Simulation summary

(2×2)-O_hcp/Ru(0001) at θ_O = 0.25, C atom (bonded to 3 H and N; C-N 1.42 Å; one of 2 alike) of intact adsorbed HfCp(NMe2)3, areal coverage of 0.99 per square nanometer by r2SCAN+rVV10 -> length of the shortest carbon–hydrogen bond 1.09 Å, longest C–H bond length 1.16 Å, vertical distance above the highest heavy atom of the adsorbate-free surface 1.6 Å
dissociation of gaseous LuBr into Lu and Br atoms by CCSD(T)//ωB97X-D3(BJ) (remark: not checked against measurements; includes a large, rough spin-orbit shift; an atom's spin-orbit lowering may be too small) -> bond dissociation energy at 0 K 4.93 eV